Computed values

When intermetallic Ca2Ag3Al5 (space group #115) is calculated with r²SCAN, the permittivity at 633 nm (ε1) is -6.5 and the permittivity at 633 nm (ε2) is 28.

When intermetallic SrAg4Zn (space group #187) is calculated with r²SCAN, the shear modulus is 24.9 GPa, the Young's modulus is 66.7 GPa, the Poisson ratio is 0.34, the density is 7.67 g/cm³, the hydrostatic bulk modulus is 68.6 GPa and the universal anisotropy index is 0.09.